## rock-salt PbSe (Fm-3m), Na on Pb's site
HSE06 + a hydrogenic model with r2SCAN's band mass results
remark: spin-orbit coupling matters here, and is left out; this method missed its lab check
acceptor level (0/-) above E_v: 0.00 eV
acceptor level (0/-) below E_c: 0.72 eV

## hexagonal La2O3 (P-3m1), substitutional C on the La site, μ_tot(q = -4) = 1 μB, μ_tot(q = -5) = 0 μB
DD-r2SCAN results
remark: the same atoms are lower as another defect; an unsure charge correction
transition level (4-/5-) above E_v: 4.92 eV
transition level (4-/5-) below E_c: 1.11 eV

## an extra Ge atom in porous organosilicate glass (SiCOH) with two methyl groups to three Si, mean over cells' lowest sites
r2SCAN+rVV10 on r2SCAN geometries results
remark: not checked against measurements; the glass is a bond-switching model
double donor level (2+/+) above E_v: 1.62 eV
donor level (+/0) above E_v: 1.69 eV

## Pb2ZrTiO6 (R3m), substitutional Pt on the Pb site, at the 3a Wyckoff position with 9 O nearest neighbours, average distance 2.77 Å
HSE results
remark: spin-orbit coupling matters here, and is left out; less sure for a partly filled d or f shell; a charge may not be stable; the host's gap is unsure
transition level (4+/2+) above E_v: 0.18 eV
transition level (4+/2+) below E_c: 3.74 eV